Computed values

Within MACE-MPA-0 (machine-learned potential), InCu7O4 (space group C2/m) (remark: without LO-TO splitting) is found to have a highest optical phonon frequency at Γ of 627 cm^-1.
MgBe2N2 (space group P-3m1) was studied in HSE06@PBE, where its calculated electronic band gap equals 5.4 eV.
Within DFT (PBEsol), InPd (space group Pm3̄m, #221) (under uniaxial strain of -1% in the [001] direction) (remark: without LO-TO splitting) is found to have a highest optical phonon frequency at Γ of 146 cm^-1.
Within DFT (PBE), Ga2Al3BN6 (space group P3m1) is found to have an atomic volume of 10 A^3/atom.